Within HSE06 hybrid DFT, zinc substituting for yttrium in bixbyite Y2O3 (6-fold O-coordinated Y site, mean distance 2.28 Å, total magnetic moment 3 μB for q = +2 and 2 μB for q = +1, metastable configuration for q = +2) (remark: the same atoms are lower as another defect; such values missed their lab check) is found to have a relaxation energy in charge state +2, from the equilibrium geometry of charge state +1 of 0.54 eV, a mean number of phonons emitted (Huang–Rhys factor) on relaxing in charge state +2 from the charge +1 geometry of 13, an energy of the effective phonon mode at charge +2, 1D configuration coordinate for the +2/+1 transition of 27 meV, a relaxation energy in charge state +1, from the equilibrium geometry of charge state +2 of 1.25 eV, a mean number of phonons emitted (Huang–Rhys factor) on relaxing in charge state +1 from the charge +2 geometry of 31 and an energy of the effective phonon mode at charge +1, 1D configuration coordinate for the +2/+1 transition of 35 meV.

Within r2SCAN meta-GGA, an iron–fluorine defect pair (Fe_Ga–F_i) in hexagonal GaN (μ_tot(q = +1) = 3 μB, μ_tot(q = 0) = 4 μB, q = +1 in a metastable atomic configuration) (remark: the same atoms are lower as another defect; the pair isn't bound at some charges; one charge would lose its carrier to a band; from an extrapolated curve; such values missed their lab check) is found to have a relaxation energy in charge state +1, from the equilibrium geometry of charge state 0 of 0.21 eV and a mean number of phonons emitted (Huang–Rhys factor) on relaxing in charge state +1 from the charge 0 geometry of 3.9.

Within HISS, Li on Zn's site next to interstitial F in InGaZnO4 (space group P2/m) (with its cations ordered, net spin 2 μB at charge 0 and 1 μB at charge -1) (remark: the same atoms are lower as another defect; such values missed their lab check) is found to have a relaxation energy in charge state 0, from the equilibrium geometry of charge state -1 of 1.32 eV, a mean number of phonons emitted (Huang–Rhys factor) on relaxing in charge state 0 from the charge -1 geometry of 44, an energy of the effective phonon mode at charge 0, 1D configuration coordinate for the 0/-1 transition of 27 meV, a relaxation energy in charge state -1, from the equilibrium geometry of charge state 0 of 1.80 eV, a mean number of phonons emitted (Huang–Rhys factor) on relaxing in charge state -1 from the charge 0 geometry of 53 and an energy of the effective phonon mode at charge -1, 1D configuration coordinate for the 0/-1 transition of 31 meV.

Within DD-r2SCAN, Ge on Si's site next to Hf on Si's site in β-Si3N4 (space group P63/m) (net spin 0 μB at charge 0 and 1 μB at charge -1) (remark: one charge is never the lowest (negative U); the pair isn't bound at some charges; such values missed their lab check) is found to have a relaxation energy in charge state 0, from the equilibrium geometry of charge state -1 of 1.17 eV, a mean number of phonons emitted (Huang–Rhys factor) on relaxing in charge state 0 from the charge -1 geometry of 27, an energy of the effective phonon mode at charge 0, 1D configuration coordinate for the 0/-1 transition of 38 meV, a relaxation energy in charge state -1, from the equilibrium geometry of charge state 0 of 0.94 eV, a mean number of phonons emitted (Huang–Rhys factor) on relaxing in charge state -1 from the charge 0 geometry of 23 and an energy of the effective phonon mode at charge -1, 1D configuration coordinate for the 0/-1 transition of 35 meV.

Molybdenum substituting for aluminum in wurtzite AlN (space group P63mc, #186) (net magnetization 0 μB (q = +3), 1 μB (q = +2)) was studied in HSE06 hybrid DFT (remark: such values missed their lab check), where its relaxation energy in charge state +3, from the equilibrium geometry of charge state +2 equals 0.78 eV, its mean number of phonons emitted (Huang–Rhys factor) on relaxing in charge state +3 from the charge +2 geometry equals 11, its energy of the effective phonon mode at charge +3, 1D configuration coordinate for the +3/+2 transition equals 62 meV, its relaxation energy in charge state +2, from the equilibrium geometry of charge state +3 equals 0.78 eV, its mean number of phonons emitted (Huang–Rhys factor) on relaxing in charge state +2 from the charge +3 geometry equals 11 and its energy of the effective phonon mode at charge +2, 1D configuration coordinate for the +3/+2 transition equals 61 meV.

Within HISS, a zinc–hydrogen defect pair (Zn_Al–H_i) in α-Al2O3 (μ_tot(q = 0) = 0 μB, μ_tot(q = -1) = 1 μB, q = -1 in a metastable atomic configuration) (remark: one charge is never the lowest (negative U); from an extrapolated curve; such values missed their lab check) is found to have a relaxation energy in charge state -1, from the equilibrium geometry of charge state 0 of 4.82 eV.

Within HISS, cobalt substituting for titanium in anatase TiO2 (μ_tot(q = +2) = 3 μB, μ_tot(q = +1) = 2 μB, q = +1 in a metastable atomic configuration) (remark: the same atoms are lower as another defect; the spin is unsure; such values missed their lab check) is found to have a relaxation energy in charge state +2, from the equilibrium geometry of charge state +1 of 0.82 eV, a mean number of phonons emitted (Huang–Rhys factor) on relaxing in charge state +2 from the charge +1 geometry of 14, an energy of the effective phonon mode at charge +2, 1D configuration coordinate for the +2/+1 transition of 49 meV, a relaxation energy in charge state +1, from the equilibrium geometry of charge state +2 of 0.90 eV, a mean number of phonons emitted (Huang–Rhys factor) on relaxing in charge state +1 from the charge +2 geometry of 15 and an energy of the effective phonon mode at charge +1, 1D configuration coordinate for the +2/+1 transition of 51 meV.

Within HSE06 hybrid DFT, an arsenic–hydrogen defect pair (As_C–H_i) in diamond (C) (net magnetization 0 μB (q = +2), 1 μB (q = +1)) (remark: the pair isn't bound at some charges; such values missed their lab check) is found to have a relaxation energy in charge state +2, from the equilibrium geometry of charge state +1 of 0.50 eV and a relaxation energy in charge state +1, from the equilibrium geometry of charge state +2 of 2.35 eV.

A boron–iron defect pair (B_Si–Fe_i) in diamond cubic Si (space group Fd-3m, #227) (net magnetization 4 μB (q = +1), 3 μB (q = 0)) was studied in r2SCAN meta-GGA (remark: one charge would lose its carrier to a band; from an extrapolated curve; such values missed their lab check), where its relaxation energy in charge state +1, from the equilibrium geometry of charge state 0 equals 0.02 eV and its mean number of phonons emitted (Huang–Rhys factor) on relaxing in charge state +1 from the charge 0 geometry equals 1.2.

Within DD-r2SCAN, zinc substituting for gallium in monoclinic Ga2O3 (4-fold O-coordinated Ga site, mean distance 1.84 Å, total magnetic moment 2 μB for q = +1 and 1 μB for q = 0, metastable configuration for q = 0) (remark: such values missed their lab check) is found to have a relaxation energy in charge state +1, from the equilibrium geometry of charge state 0 of 1.19 eV, a mean number of phonons emitted (Huang–Rhys factor) on relaxing in charge state +1 from the charge 0 geometry of 31, an energy of the effective phonon mode at charge +1, 1D configuration coordinate for the +1/0 transition of 32 meV, a relaxation energy in charge state 0, from the equilibrium geometry of charge state +1 of 1.44 eV, a mean number of phonons emitted (Huang–Rhys factor) on relaxing in charge state 0 from the charge +1 geometry of 34 and an energy of the effective phonon mode at charge 0, 1D configuration coordinate for the +1/0 transition of 38 meV.

Within DD-r2SCAN, interstitial nitrogen in c-In2O3 (net magnetization 2 μB (q = +1), 1 μB (q = 0)) (remark: such values missed their lab check) is found to have a relaxation energy in charge state +1, from the equilibrium geometry of charge state 0 of 1.22 eV, a mean number of phonons emitted (Huang–Rhys factor) on relaxing in charge state +1 from the charge 0 geometry of 32, an energy of the effective phonon mode at charge +1, 1D configuration coordinate for the +1/0 transition of 34 meV and an energy of the effective phonon mode at charge 0, 1D configuration coordinate for the +1/0 transition of 39 meV.

Within DD-r2SCAN, Mg on Si's site next to interstitial F in 4H-SiC (space group P63mc) (on the hexagonal site of Si, net spin 0 μB at charge -1 and 1 μB at charge -2, in a metastable form at charge -1) (remark: a lower electronic state was found; one charge is never the lowest (negative U); such values missed their lab check) is found to have a relaxation energy in charge state -1, from the equilibrium geometry of charge state -2 of 1.57 eV.

A nitrogen–nitrogen defect pair (N_O–N_O) in monoclinic HfO2 (3-fold Hf-coordinated O site (mean distance 2.08 Å) and 3-fold Hf-coordinated O site (mean distance 2.08 Å), total magnetic moment 1 μB for q = +1 and 0 μB for q = 0) was studied in r2SCAN meta-GGA (remark: it has rearranged away from the named sites; one charge is never the lowest (negative U); such values missed their lab check), where its relaxation energy in charge state +1, from the equilibrium geometry of charge state 0 equals 1.44 eV, its mean number of phonons emitted (Huang–Rhys factor) on relaxing in charge state +1 from the charge 0 geometry equals 59, its energy of the effective phonon mode at charge +1, 1D configuration coordinate for the +1/0 transition equals 21 meV, its relaxation energy in charge state 0, from the equilibrium geometry of charge state +1 equals 1.14 eV, its mean number of phonons emitted (Huang–Rhys factor) on relaxing in charge state 0 from the charge +1 geometry equals 41 and its energy of the effective phonon mode at charge 0, 1D configuration coordinate for the +1/0 transition equals 23 meV.

A magnesium–vacancy defect pair (Mg_Si–V_O) in low quartz (SiO2) (μ_tot(q = +2) = 0 μB, μ_tot(q = +1) = 1 μB, q = +1 in a metastable atomic configuration) was studied in HSE06 hybrid DFT (remark: it has rearranged away from the named sites; a lower electronic state was found; an unsure charge correction; such values missed their lab check), where its relaxation energy in charge state +2, from the equilibrium geometry of charge state +1 equals 3.22 eV and its relaxation energy in charge state +1, from the equilibrium geometry of charge state +2 equals 4.66 eV.

Within HISS, an indium–hydrogen defect pair (In_Zn–H_i) in wurtzite ZnO (space group P63mc, #186) (μ_tot(q = +1) = 1 μB, μ_tot(q = 0) = 0 μB, q = 0 in a metastable atomic configuration) (remark: one charge is never the lowest (negative U); the pair isn't bound at some charges; such values missed their lab check) is found to have a relaxation energy in charge state +1, from the equilibrium geometry of charge state 0 of 0.85 eV, a mean number of phonons emitted (Huang–Rhys factor) on relaxing in charge state +1 from the charge 0 geometry of 26, an energy of the effective phonon mode at charge +1, 1D configuration coordinate for the +1/0 transition of 28 meV, a relaxation energy in charge state 0, from the equilibrium geometry of charge state +1 of 0.64 eV, a mean number of phonons emitted (Huang–Rhys factor) on relaxing in charge state 0 from the charge +1 geometry of 19 and an energy of the effective phonon mode at charge 0, 1D configuration coordinate for the +1/0 transition of 27 meV.

Within r2SCAN meta-GGA, technetium substituting for zirconium in m-ZrO2 (net magnetization 3 μB (q = 0), 2 μB (q = -1)) (remark: such values missed their lab check) is found to have a relaxation energy in charge state 0, from the equilibrium geometry of charge state -1 of 0.74 eV, a mean number of phonons emitted (Huang–Rhys factor) on relaxing in charge state 0 from the charge -1 geometry of 12, an energy of the effective phonon mode at charge 0, 1D configuration coordinate for the 0/-1 transition of 53 meV, a relaxation energy in charge state -1, from the equilibrium geometry of charge state 0 of 0.68 eV, a mean number of phonons emitted (Huang–Rhys factor) on relaxing in charge state -1 from the charge 0 geometry of 11 and an energy of the effective phonon mode at charge -1, 1D configuration coordinate for the 0/-1 transition of 50 meV.

Within r2SCAN meta-GGA, osmium substituting for germanium in tetragonal GeO2 (net magnetization 3 μB (q = +1), 2 μB (q = 0)) (remark: the spin is unsure; such values missed their lab check) is found to have a relaxation energy in charge state +1, from the equilibrium geometry of charge state 0 of 0.66 eV, a mean number of phonons emitted (Huang–Rhys factor) on relaxing in charge state +1 from the charge 0 geometry of 9.4, an energy of the effective phonon mode at charge +1, 1D configuration coordinate for the +1/0 transition of 58 meV, a relaxation energy in charge state 0, from the equilibrium geometry of charge state +1 of 0.66 eV, a mean number of phonons emitted (Huang–Rhys factor) on relaxing in charge state 0 from the charge +1 geometry of 9.3 and an energy of the effective phonon mode at charge 0, 1D configuration coordinate for the +1/0 transition of 58 meV.

Chromium substituting for lanthanum in hexagonal La2O3 (space group P-3m1, #164) (μ_tot(q = -1) = 4 μB, μ_tot(q = -2) = 5 μB, q = -1 in a metastable atomic configuration) was studied in HSE06 hybrid DFT (remark: one charge is never the lowest (negative U); the spin is unsure; such values missed their lab check), where its relaxation energy in charge state -1, from the equilibrium geometry of charge state -2 equals 1.47 eV, its mean number of phonons emitted (Huang–Rhys factor) on relaxing in charge state -1 from the charge -2 geometry equals 39, its energy of the effective phonon mode at charge -1, 1D configuration coordinate for the -1/-2 transition equals 34 meV, its relaxation energy in charge state -2, from the equilibrium geometry of charge state -1 equals 1.07 eV, its mean number of phonons emitted (Huang–Rhys factor) on relaxing in charge state -2 from the charge -1 geometry equals 39 and its energy of the effective phonon mode at charge -2, 1D configuration coordinate for the -1/-2 transition equals 22 meV.

Within r2SCAN meta-GGA, interstitial hydrogen in zircon-type ZrSiO4 (net magnetization 0 μB (q = +1), 1 μB (q = 0)) (remark: one charge is never the lowest (negative U); such values missed their lab check) is found to have a relaxation energy in charge state +1, from the equilibrium geometry of charge state 0 of 0.62 eV, a mean number of phonons emitted (Huang–Rhys factor) on relaxing in charge state +1 from the charge 0 geometry of 9.7, an energy of the effective phonon mode at charge +1, 1D configuration coordinate for the +1/0 transition of 50 meV, an energy of the effective phonon mode at charge 0, 1D configuration coordinate for the +1/0 transition of 33 meV and a luminescence band width at 0 K for capture of a hole by the defect with charge 0 of 0.54 eV.

Within HSE06 hybrid DFT, Sc on Hf's site next to a vacancy of O in HfZrO4 (space group Pc) (on the O site with 2 Hf + 1 Zr neighbours at a mean 2.11 Å, net spin 1 μB at charge 0 and 0 μB at charge -1, in a metastable form at charge -1) (remark: such values missed their lab check) is found to have a relaxation energy in charge state 0, from the equilibrium geometry of charge state -1 of 0.92 eV, a mean number of phonons emitted (Huang–Rhys factor) on relaxing in charge state 0 from the charge -1 geometry of 24, an energy of the effective phonon mode at charge 0, 1D configuration coordinate for the 0/-1 transition of 31 meV, a relaxation energy in charge state -1, from the equilibrium geometry of charge state 0 of 0.83 eV, a mean number of phonons emitted (Huang–Rhys factor) on relaxing in charge state -1 from the charge 0 geometry of 22 and an energy of the effective phonon mode at charge -1, 1D configuration coordinate for the 0/-1 transition of 30 meV.